Computed values

In₂CaSb₂ [P6₃/mmc] by r2SCAN+rVV10 → ρ 5.37 g cm⁻³, energy relative to competing phases -16 meV per atom, E_coh per atom 3.19 eV atom⁻¹, electronic DOS g(E_F) 0.03 per eV per atom
AgTlS [P4/nmm] by DFT-r2SCAN → ρ 7.95 g cm⁻³, energy relative to competing phases 23 meV per atom, E_coh per atom 2.91 eV atom⁻¹
LiCo3O4 [Cmmm] by r2SCAN+U → ρ 5.54 g cm⁻³
KBr₂F [P4/mmm] by r2SCAN+rVV10 → ρ 3.41 g cm⁻³, energy relative to competing phases 25 meV per atom, E_coh per atom 2.66 eV atom⁻¹
U₄K₃O₁₂ [R3̄m] by r2SCAN+U → ρ 5.64 g cm⁻³, energy relative to competing phases 751 meV per atom
BeSiN₂ [Pmc2₁] by DFT-PBE → ρ 3.20 g cm⁻³, energy relative to competing phases 3 meV per atom, E_coh per atom 5.90 eV atom⁻¹ [observed: BeSiN2 (wurtzite, P63mc): density = 3.24 g/cm³ (X-ray density)]
PuTlO₃ [P4/mbm] by DFT-r2SCAN → ρ 10.17 g cm⁻³, energy relative to competing phases 107 meV per atom, E_coh per atom 5.11 eV atom⁻¹
high-pressure hexagonal Li₂CO₃ by DFT-r2SCAN → ρ 2.54 g cm⁻³, energy relative to competing phases 47 meV per atom, E_coh per atom 5.19 eV atom⁻¹ [observed: Li2CO3 (C2/c): density = 2.11 g/cm³ (273 K)]
MoTl₂O₄ [C2] by DFT-PBE → ρ 6.32 g cm⁻³, energy relative to competing phases -125 meV per atom, E_coh per atom 4.84 eV atom⁻¹
MoVO₅ [P4/n] by r2SCAN+U → ρ 4.01 g cm⁻³, energy relative to competing phases -8 meV per atom
CdGeN₂ [Pna2₁] by r2SCAN+D4 → ρ 6.80 g cm⁻³, energy relative to competing phases -26 meV per atom
Tl3Ge2F11 [Immm] by DFT-r2SCAN → ρ 5.16 g cm⁻³, energy relative to competing phases 19 meV per atom, E_coh per atom 3.94 eV atom⁻¹
Ta₂AgF₁₂ [P1̄] by DFT-PBE → ρ 4.32 g cm⁻³, energy relative to competing phases -10 meV per atom, E_coh per atom 5.01 eV atom⁻¹
AuPtV₆ [Pm3̄] by DFT-r2SCAN → ρ 10.24 g cm⁻³, E_coh per atom 4.94 eV atom⁻¹, electronic DOS g(E_F) 0.85 per eV per atom
LaMnFeS4 [I222] by DFT-r2SCAN → ρ 4.07 g cm⁻³, E_coh per atom 4.76 eV atom⁻¹
ZnNa₅SiP [R3m] by DFT-r2SCAN → ρ 2.18 g cm⁻³, energy relative to competing phases 59 meV per atom, E_coh per atom 2.10 eV atom⁻¹